Calculated properties

Q: What does GFN1-xTB (tight binding) give for Pb₈S₂Te₅Se (P2/m)?
A: The volume is 28 Å³/atom.